Task: estimate the DFT-r2SCAN result for an O atom (bonded to 2 Ga and 1 Zn; 3.45 Å from the defect) at interstitial H (charge -1; as a hydroxyl; nearest metals Ga at 2.3 Å, In at 2.4 Å, Ga at 2.4 Å, Ga at 2.6 Å and In at 3.0 Å) in amorphous InGaZnO4 (remark: such values missed their lab check; a learned potential made the glass; metals trap two of the electrons, and in HSE06 such forms are almost never as stable as charge +1; includes a lasting rearrangement of the glass).
Answer: quadrupole coupling C_Q of ¹⁷O 4.76 MHz and field-gradient asymmetry η 0.73